Relaxed structures from a DFT study of Ga on Hf's site near the interface of amorphous HfO2 on amorphous InGaZn4O7

They can include metastable forms and reference structures, such as a clean host or a free molecule. Learned potentials proposed many of the starting structures, and made any amorphous part.

A periodic cell (Ga23Hf79In22O314Zn88, charge -1), relaxed in HSE06:
526
Lattice="11 11 0 -11 11 0 0 0 26.5684" pbc="T T T"
O -6.584 8.606 0.14
O 4.367 8.577 0.131
In 1.503 2.628 0.557
O 2.918 6.428 0.596
O -0.084 7.072 0.574
O -0.048 18.113 0.591
O 2.911 17.505 0.673
O 6.754 8.94 0.922
O -4.224 8.958 0.942
O -1.277 9.466 0.927
In 1.426 13.492 0.86
O -1.282 20.529 0.874
Zn -10.835 10.845 0.971
Zn -3.678 7.09 1.135
Zn 0.162 10.769 1.052
Zn -3.657 18.084 1.123
O -4.853 5.535 1.324
O -4.842 16.534 1.326
O 1.235 4.491 1.379
Zn 2.831 8.332 1.406
Zn -8.157 8.412 1.42
O -9.149 10.017 1.448
Zn 5.895 12.741 1.389
Zn -5.026 12.79 1.438
O 1.836 9.921 1.539
O 5.119 10.94 1.515
O -5.791 10.982 1.532
O 1.284 15.46 1.473
In -3.003 10.487 1.598
In 7.962 10.488 1.56
O -0.136 1.629 1.88
Zn 4.401 6.023 1.943
Zn -7.67 11.141 2.047
O -0.148 12.562 2.039
Zn 4.399 17.046 1.959
Zn -0.829 7.895 2.214
Zn 3.29 11.041 2.182
Zn -0.831 18.946 2.194
O -3.165 12.407 2.318
O 7.814 12.415 2.265
O -8.384 12.951 2.268
Zn 5.508 9.129 2.495
Zn -5.483 9.169 2.514
O 2.604 12.851 2.482
O 5.375 14.192 2.543
O -5.557 14.2 2.627
Ga -1.689 2.352 2.685
O -2.133 4.109 2.661
Zn -4.113 4.33 2.697
O -2.102 15.114 2.706
Zn -4.081 15.385 2.717
O -2.582 7.226 2.798
Ga -1.695 13.354 2.788
O -2.562 18.239 2.797
O -6.787 7.825 2.868
O 4.197 7.788 2.862
Zn 1.457 5.151 3.13
Zn 1.481 16.169 3.21
Zn 0.997 1.848 3.544
O 3.432 5.4 3.569
O -3.962 9.947 3.597
O 7.031 9.939 3.569
O 3.462 16.424 3.618
O 0.111 6.484 3.66
Zn 0.987 12.841 3.737
In -7.283 14.194 3.659
In 3.735 14.197 3.719
O 0.121 17.485 3.693
O -7.043 10.623 3.949
O -0.732 20.16 3.924
O -0.755 9.147 3.955
O 3.965 10.577 4.038
In -1.976 5.675 4.112
In -1.949 16.7 4.138
O -1.026 1.874 4.424
O 1.711 3.5 4.359
Zn -2.801 8.649 4.428
Zn 8.206 8.666 4.425
Zn -5.245 11.242 4.381
Zn 5.768 11.194 4.408
O 1.737 14.527 4.444
O -1.036 12.873 4.521
O -3.93 4.864 4.614
Ga 3.595 7.016 4.595
O 2.176 8.339 4.603
O -3.904 15.883 4.639
Ga 3.629 18.067 4.579
O 2.188 19.354 4.596
Zn -0.864 10.931 4.736
Zn 10.147 10.95 4.697
Ga 0.397 7.923 4.788
Ga 0.405 18.941 4.786
O -9.716 11.335 5.033
O -6.024 13.087 5.033
O 5.017 13.072 5.037
Ga -8.265 10.053 5.128
O 1.263 11.292 5.113
Ga 2.72 10.014 5.188
Zn -4.672 14.375 5.483
Zn 6.366 14.354 5.506
O -2.735 7.171 5.675
O -5.956 7.398 5.698
O 5.029 7.378 5.694
O -2.724 18.195 5.681
Zn 1.045 4.663 5.843
O -0.967 4.942 5.839
Zn 1.04 15.675 5.919
O -0.963 15.952 5.877
Zn -1.43 3.033 6.04
Zn -4.492 6.14 6.074
O -2.11 10.431 6.128
O 8.907 10.432 6.097
Zn -1.443 14.057 6.112
Zn -4.483 17.155 6.084
O 2.374 6.063 6.211
O 2.357 17.079 6.302
O 5.996 10.826 6.398
O -5.002 10.872 6.377
Ga 1.194 1.358 6.594
O 0.081 7.917 6.594
O 0.072 18.932 6.584
Ga 1.189 12.332 6.668
O -3.247 13.432 6.743
O 7.776 13.408 6.72
Zn 5.305 8.942 6.828
Zn -5.657 9.001 6.755
Zn -6.34 12.332 6.771
Zn 4.674 12.3 6.77
O 0.466 2.996 6.889
O 3.265 9.484 6.907
O -7.694 9.555 6.851
Ga -3.331 11.524 6.947
Ga 7.673 11.496 6.938
O 0.464 13.977 6.934
O -5.644 15.516 6.899
O 5.364 15.521 6.901
In -1.545 6.548 7.314
In -1.543 17.567 7.333
Zn -0.833 9.561 7.354
O 2.86 12.112 7.41
O -8.16 12.159 7.396
Zn -0.822 20.575 7.358
Zn 3.703 5.321 7.465
Zn 2.006 7.667 7.547
Zn 3.703 16.3 7.493
Zn 1.959 18.637 7.574
O 0.137 0.299 7.681
O 0.124 11.273 7.732
O -3.363 5.523 8.008
O -3.371 16.54 8.002
O 6.275 8.331 8.424
O -4.676 8.354 8.362
Ga -8.335 10.478 8.449
In -4.424 14.683 8.433
In 6.583 14.664 8.434
Ga 2.669 10.448 8.505
O -5.773 13.049 8.511
O 5.253 13.021 8.504
Zn 0.635 3.896 8.686
O -0.327 5.581 8.732
O -1.645 8.393 8.735
O 7.697 11.252 8.746
Zn 0.647 14.887 8.724
O -0.311 16.577 8.73
O -1.613 19.406 8.747
O 3.488 6.882 8.772
O -3.321 11.273 8.756
O 1.47 20.101 8.829
O 2.592 4.164 8.924
O 1.468 9.078 8.883
O 2.616 15.147 8.905
O 3.489 17.9 8.866
Zn -7.691 13.374 9.216
Zn 3.333 13.356 9.215
Ga 0.259 0.937 9.413
Zn -6.376 8.364 9.479
Ga 0.257 11.918 9.46
In -4.253 6.463 9.621
O 4.196 10.244 9.638
O -6.812 10.265 9.591
Zn 5.755 11.519 9.611
Zn -5.267 11.551 9.603
In -4.256 17.5 9.618
Zn 4.567 8.307 9.681
O -0.308 2.602 9.795
In 7.71 9.349 9.828
In -3.332 9.356 9.808
O -8.946 11.785 9.824
O 2.058 11.789 9.834
O -0.304 13.589 9.818
O 5.359 15.902 10.034
O -5.644 15.947 10.067
In -0.127 8.928 10.242
In -0.054 19.961 10.288
In 3.303 5.558 10.433
O -0.887 10.872 10.385
O 10.132 10.906 10.376
Zn -2.765 12.366 10.446
Zn 8.283 12.36 10.429
O -3.651 14.14 10.411
O 7.385 14.13 10.405
Ga -0.726 5.92 10.465
In 3.309 16.514 10.455
Ga -0.703 16.94 10.462
O -2.566 6.111 10.894
O -4.94 7.986 10.86
O 6.231 8.053 10.934
O -2.548 17.132 10.866
O 4.085 13.108 11.047
O 0.553 18.141 11.04
O 0.473 7.158 11.084
O -4.12 11 11.093
O 6.938 11.013 11.099
O -6.948 13.135 11.06
Zn -5.448 14.392 11.386
Zn 5.585 14.357 11.369
O -2.093 8.875 11.483
In -7.669 11.005 11.537
O -1.998 19.885 11.492
Zn -2.553 4.262 11.648
O 3.74 7.341 11.58
In 3.35 11.02 11.556
Zn -2.567 15.289 11.619
O -0.533 4.561 11.711
O -0.564 15.572 11.709
Zn -0.228 2.621 11.759
Zn -0.236 13.641 11.775
O -9.398 9.825 11.932
O 1.6 9.912 11.986
Zn 2.022 8.046 12.112
O 2.309 15.614 12.075
O 3.715 17.913 12.074
O 2.428 4.741 12.171
Zn -1.556 10.621 12.24
Zn 2.059 18.971 12.169
Zn 9.458 10.639 12.25
O -1.922 12.601 12.285
O 9.094 12.615 12.312
Zn -8.257 13.726 12.405
Zn 2.756 13.693 12.416
Zn -2.708 18.411 12.522
Zn -2.686 7.387 12.561
Ga -5.83 7.948 12.584
Ga 5.176 8.024 12.593
O -6.293 9.73 12.564
O 4.765 9.829 12.637
Zn -4.648 10.795 12.946
O 1.042 1.865 12.959
Zn 6.437 10.823 12.959
O 1.019 12.875 12.985
Zn 0.584 5.48 13.078
Zn 0.56 16.455 13.08
O -5.849 15.019 13.22
O 5.159 15.026 13.172
O -4.448 7.031 13.427
O 6.536 7.03 13.412
O -7.236 11.923 13.465
O 3.707 12 13.472
O -2.81 15.104 13.54
O -2.804 4.112 13.568
Zn 3.494 16.136 13.613
O 1.462 7.157 13.73
Zn -9.938 10.871 13.702
Zn 1.054 10.889 13.718
O -4.456 12.62 13.808
O 6.56 12.641 13.805
O 1.388 18.128 13.769
Zn 3.489 4.983 13.856
O -1.426 6.659 13.892
O -0.793 9.971 13.878
Ga -2.732 13.281 13.853
Ga 8.292 13.285 13.896
O -1.464 17.672 13.882
O -0.784 20.984 13.896
Zn -4.5 5.09 14.003
Zn -4.483 16.102 13.966
Zn -0.229 8.124 14.311
O -3.845 9.605 14.29
O 7.213 9.589 14.284
Zn -0.262 19.123 14.346
O 2.941 3.143 14.412
O 2.96 14.241 14.421
O -0.064 4.285 14.621
O 4.509 8.145 14.626
Zn -6.921 10.248 14.609
Zn 4.085 10.307 14.604
O -0.065 15.28 14.644
O -6.477 8.205 14.719
Hf -6.189 13.209 14.722
Hf 4.817 13.268 14.683
O -8.81 9.714 14.893
O 2.221 9.758 14.932
Hf 1.109 2.691 15.021
Hf 1.141 13.705 14.987
O -1.704 12.519 15.168
O 9.323 12.54 15.216
Hf -1.719 5.244 15.36
Hf 2.593 7.726 15.411
Hf -2.264 10.336 15.37
Hf 8.773 10.329 15.408
Hf -1.715 16.276 15.357
O 3.118 16.77 15.431
Hf 2.566 18.716 15.43
Hf -4.503 7.851 15.54
Hf 6.545 7.854 15.511
O 3.042 5.76 15.57
O -3.719 5.915 15.629
O -10.017 11.838 15.567
O 0.966 11.869 15.609
O -3.724 16.896 15.609
O -6.224 11.67 16.042
O 4.785 11.711 16.019
O 5.12 14.79 16.041
O 0.645 7.954 16.125
O -2.533 8.362 16.108
O -5.953 14.757 16.086
O -2.516 19.35 16.14
O -2.843 3.757 16.229
O -2.802 14.76 16.216
O 0.642 18.912 16.16
O -0.752 10.008 16.619
O -3.45 11.452 16.575
O 7.547 11.455 16.569
O -0.719 20.986 16.642
O 1.81 3.334 16.802
O 1.836 14.301 16.811
O 5.859 9.12 16.949
Hf -9.668 10.289 16.883
Hf 1.309 10.266 16.87
O -5.614 6.574 17.027
O 5.402 6.567 17.004
O -5.127 9.093 17.031
O -1.164 6.033 17.133
Hf 3.386 15.626 17.104
O -1.177 17.029 17.136
O 2.919 8.72 17.198
O -8.089 8.774 17.184
Hf -2.249 13.071 17.207
Hf 3.38 4.637 17.276
Hf 8.713 13.085 17.277
Hf -4.395 4.729 17.409
Hf -0.921 8.049 17.431
Hf -4.402 15.691 17.377
Hf -0.867 19.034 17.512
Hf -5.147 11.054 17.698
Hf 5.856 11.093 17.67
O -0.78 3.493 17.961
O -9.067 11.748 18.049
O -0.742 14.499 18.03
O 1.935 11.678 18.088
Hf -6.54 7.917 18.204
Hf 4.524 7.914 18.177
O -0.848 1.035 18.316
O -0.864 12.017 18.314
O -3.752 13.809 18.307
O 2.952 17.212 18.289
O 7.26 13.926 18.394
Hf 0.893 2.335 18.54
O 3.067 6.253 18.515
Hf 0.903 13.289 18.514
O 4.87 15.264 18.489
O 0.343 9.332 18.622
O -6.061 15.27 18.563
O 0.402 20.375 18.645
O -3.314 16.773 18.721
O -3.292 5.833 18.777
O -2.241 8.617 18.926
O -6.284 9.866 18.985
O 4.784 9.863 18.957
O -3.522 11.219 19.041
O 7.525 11.384 19.041
O -2.223 19.7 18.956
O 2.427 3.782 19.13
Hf -1.37 5.088 19.187
O -5.893 12.457 19.234
O 5.046 12.475 19.172
O 2.305 14.776 19.198
Hf -1.448 16.087 19.175
O 0.264 17.844 19.318
O 0.341 6.8 19.417
Hf -1.654 10.568 19.569
Hf 9.362 10.66 19.628
O -5.374 7.399 19.84
O 5.644 7.442 19.869
Hf -6.809 14.19 20.147
Hf 4.176 14.204 20.068
Hf 1.837 16.653 20.063
Hf 1.839 5.558 20.23
Hf -3.337 7.601 20.277
Hf 7.678 7.72 20.334
Hf -3.788 12.952 20.309
O -2.327 14.578 20.34
O -2.264 3.649 20.422
O 0.147 4.378 20.411
Hf 1.054 8.675 20.373
Hf 7.257 13.027 20.422
Hf 1.066 19.76 20.399
O 0.684 1.857 20.499
Hf 4.366 10.956 20.54
O 0.632 12.963 20.519
O 2.417 10.21 20.57
O -8.603 10.294 20.586
Hf -6.654 10.958 20.58
O 2.761 18.552 20.571
O -0.053 15.659 20.718
O -1.946 6.368 20.928
O -2.022 12.066 20.856
O 9.058 12.192 20.928
O -2.032 17.377 20.918
O 2.651 7.45 20.975
O -0.119 10.275 21.027
O -5.061 14.404 21.09
O 5.881 14.465 21.076
O 3.519 15.959 21.141
O -0.146 21.286 21.063
O 3.311 12.62 21.168
O -7.673 12.655 21.176
O -2.641 9.447 21.301
O 8.321 9.547 21.311
O 3.347 4.647 21.427
O -4.834 11.498 21.444
O 6.156 11.505 21.409
Hf -0.802 2.828 21.558
Hf -0.997 13.688 21.567
Hf -6.355 7.395 21.664
Hf 4.728 7.389 21.737
Hf 1.574 11.636 21.809
O -6.272 9.431 21.907
O 4.742 9.44 21.875
Hf -9.408 11.668 21.911
O -0.007 7.937 22.079
O -0.087 18.946 22.094
O -4.3 7.902 22.17
O 6.741 7.98 22.199
O 1.402 16.951 22.312
O 1.235 5.711 22.417
Hf -0.771 16.856 22.435
O 5.781 5.869 22.623
O -5.508 5.849 22.681
Hf -1.065 6.149 22.742
Hf -4.37 9.998 22.677
Hf 6.594 10.034 22.726
O 7.607 13.447 22.695
O -3.14 13.504 22.655
Hf -1.051 9.782 22.842
O -0.141 12.132 22.918
Hf -1.106 20.888 22.899
O 1.201 2.846 22.975
O -9.391 9.662 22.977
O 1.521 9.673 23.025
Hf -4.512 15.032 22.965
Hf 6.48 15.091 22.985
O -0.171 0.85 23.073
O -0.996 4.163 23.062
O 1.824 14.315 23.06
Hf 3.038 15.758 23.134
O -0.664 14.901 23.173
Hf 2.578 4.219 23.348
O -2.987 5.545 23.381
O 3.689 7.474 23.446
Hf 1.655 7.555 23.381
O -2.678 16.483 23.447
O 3.503 18.294 23.367
O -6.421 14.407 23.547
Hf 1.473 18.693 23.503
O -2.676 10.77 23.577
O 8.25 10.878 23.606
O -8.259 11.79 23.644
O -2.04 8.019 23.692
O 4.618 14.453 23.666
O 2.322 11.95 23.763
O -2.171 19.292 23.862
Hf -3.851 18.057 24.127
Hf -4 7.089 24.166
O 5.684 11.532 24.212
O -5.189 11.556 24.239
Ga 0.184 2.149 24.499
O -4.923 8.915 24.494
O 6.071 8.861 24.527
Hf 0.581 13.451 24.468
O -0.049 17.689 24.538
O -0.012 6.706 24.58
Hf -3.192 12.451 24.622
Hf 7.598 12.496 24.635
O 2.444 5.728 24.728
O -0.314 9.689 24.793
Hf -6.811 12.827 24.835
Hf 3.996 12.85 24.838
O -0.15 20.62 24.775
Zn -1.805 4.009 24.9
Hf -9.071 10.45 24.92
O -3.812 14.53 24.932
Zn -1.848 15.106 24.851
O 2.45 16.67 24.89
Hf 1.79 10.359 24.983
O 7.226 14.623 24.989
O -1.564 2.034 25.097
O -1.424 13.078 25.073
O 2.627 3.071 25.316
O -5.451 6.112 25.29
O 5.623 6.078 25.26
O 2.081 8.345 25.262
O 2.184 19.451 25.285
Hf 3.94 7.129 25.455
Hf -7.145 7.169 25.491
O 0.109 3.969 25.611
O 2.404 13.845 25.648
Hf -1.138 8.09 25.695
O 3.628 10.969 25.722
O -0.001 15.068 25.741
Hf -1.148 19.095 25.679
O -7.3 11.035 25.845
O 0.902 0.974 25.896
O -2.849 7.069 25.918
O -2.795 17.962 25.945
Hf 5.521 10.147 26.054
Hf -5.404 10.177 26.094
O 0.819 11.84 26.057
Hf 1.071 5.658 26.304
O -3.652 11.344 26.314
O 7.213 11.368 26.323
O 5.164 13.537 26.304
Zn -5.057 15.37 26.26
Zn 5.909 15.37 26.275
O -5.799 13.565 26.398
Hf 1.061 16.627 26.407
